compound  case  functional  remark  result
gas-phase formation of MoO2(NH2NH)I and HI from MoO2I2 and N2H4 by protonolysis  -  ωB97M-V//ωB97X-D3(BJ)  this method missed its lab check on activation energies  transition-state enthalpy at 298 K (relative to the separated reactants, singlet path, step 1 of 2) -7.0 kJ/mol
the gas-phase protolysis Pt(MeCp)(CH3)3 + HCl → Pt(MeCp)(CH3)2Cl + CH4  -  r2SCAN-D4//ωB97X-D3(BJ)  the same calculation in ωB97M-V missed its lab check on activation energies  transition-state enthalpy at 298 K (relative to the separated reactants, singlet path, step 1 of 2) 90.7 kJ/mol
homogeneous gas reaction MoO2I2 + HCHO → Mo(HCOO)(OH)I2 (addition route)  -  ωB97M-V//ωB97X-D3(BJ)  not checked against measurements  transition-state enthalpy at 298 K (relative to the separated reactants, singlet path, step 2 of 2) 215.1 kJ/mol
gas-phase reaction SiCl(CH3)3 + Si(OCH3)(OSiH3)3 → Si(CH3)3(OSi(OSiH3)3) + CH3Cl  second reactant: a molecular model of a methoxy group; surface modeled: silica  PBE0-D3(BJ)//ωB97X-D3(BJ)  not checked against measurements; one step's saddle wasn't found in DFT  transition-state enthalpy at 298 K (relative to the separated reactants, singlet path, step 2 of 2) 229.5 kJ/mol
metathesis reaction TiI4 + Al(C2H5)3 → Ti(C2H5)I3 + Al(C2H5)2I in the gas phase  -  ωB97M-V//ωB97X-D3(BJ)  not checked against measurements  transition-state enthalpy at 298 K (relative to the separated reactants, singlet path, step 2 of 2) -17.8 kJ/mol
gas-phase reaction SiCl(CH3)3 + Si(CH3)(OSiH3)3 → Si(CH3)4 + SiCl(OSiH3)3  second reactant: a molecular model of a methyl; surface modeled: a low-k organosilicate  PW6B95-D3(BJ)//ωB97X-D3(BJ)  not checked against measurements; another of the model's groups binds in the highest saddle, which may lie too low  transition-state enthalpy at 298 K (relative to the separated reactants, singlet path, step 1 of 2) 215.8 kJ/mol
the gas-phase ligand exchange Ni(CH2CHCH2)Cp + Al(CH3)3 → Ni(CH2CHCH2)(CH3) + Al(CH3)2Cp  -  PBE0-D3(BJ)//ωB97X-D3(BJ)  not checked against measurements  transition-state enthalpy at 298 K (relative to the separated reactants, singlet path, step 1 of 2) 34.6 kJ/mol
gas-phase silyl group transfer between Pt(CH3)2(CO)2 and SiH4 producing Pt(SiH3)(CH3)(CO)2 and CH4  -  CCSD(T)//ωB97X-D3(BJ)  not checked against measurements; its basis overbinds saddles with such heavy atoms, so the barrier is probably too low  transition-state enthalpy at 298 K (relative to the separated reactants, singlet path, step 1 of 2) 87.8 kJ/mol
the gas-phase silylation Ir(EtCp)(cod) + SiH4 → Ir(SiH3)(cod) + EtCpH  EtCpH: 1-ethylcyclopentadiene, cod: 1,5-cyclooctadiene  PBE0-D3(BJ)//ωB97X-D3(BJ)  not checked against measurements  transition-state enthalpy at 298 K (relative to the separated reactants, singlet path, step 1 of 2) 95.1 kJ/mol
the gas-phase reaction Ru(C2H5)Cp(CO)2 + B(OH)(OSiH3)2 → Ru(OB(OSiH3)2)Cp(CO)2 + C2H6  second reactant: a molecular model of boron's hydroxyl; surface modeled: silica  PW6B95-D3(BJ)//ωB97X-D3(BJ)  not checked against measurements  transition-state enthalpy at 298 K (relative to the separated reactants, singlet path, step 2 of 2) 139.6 kJ/mol
the gas-phase oxidative addition RhCl3 + SiH4 → RhH(SiH3)Cl3  -  r2SCAN-D4//ωB97X-D3(BJ)  the same calculation in ωB97M-V missed its lab check on activation energies; a ground state's spin is unsure  transition-state enthalpy at 298 K (relative to the separated reactants, singlet path, step 2 of 2) -69.9 kJ/mol
the gas-phase oxidative addition Ir(CH2CHCH2)(CO)2 + H2 → IrH2(CH2CHCH2)(CO)2  -  PW6B95-D3(BJ)//ωB97X-D3(BJ)  the same calculation in ωB97M-V missed its lab check on activation energies; DFT didn't confirm the whole path  transition-state enthalpy at 298 K (relative to the separated reactants, singlet path, step 1 of 2) 20.9 kJ/mol
the gas-phase ligand exchange IrCp(CO)2 + AlH3 → IrH(CO)2 + AlH2Cp  -  r2SCAN-D4//ωB97X-D3(BJ)  not checked against measurements; one step's saddle wasn't found in DFT  transition-state enthalpy at 298 K (relative to the separated reactants, singlet path, step 1 of 2) 26.5 kJ/mol
metathesis reaction TiI4 + Al(CH3)3 → Ti(CH3)I3 + Al(CH3)2I in the gas phase  -  r2SCAN-D4//ωB97X-D3(BJ)  not checked against measurements; one step's saddle wasn't found in DFT  transition-state enthalpy at 298 K (relative to the separated reactants, singlet path, step 1 of 2) 1.1 kJ/mol
metathesis reaction WF6 + TiCl4 → WClF5 + TiCl3F in the gas phase  -  r2SCAN-D4//ωB97X-D3(BJ)  not checked against measurements  transition-state enthalpy at 298 K (relative to the separated reactants, singlet path, step 1 of 2) 50.5 kJ/mol
the gas-phase ligand exchange NbF5 + Al(CH3)3 → Nb(CH3)F4 + Al(CH3)2F  -  ωB97M-V//ωB97X-D3(BJ)  not checked against measurements  transition-state enthalpy at 298 K (relative to the separated reactants, singlet path, step 2 of 2) -83.9 kJ/mol